Computed values

molybdenum diarsenide [#12] by DFT-r2SCAN → shortest interatomic distance 2.439 Å
Pb3Sn2S5 [C2/m] by DFT-HSE06 → shortest interatomic distance 2.914 Å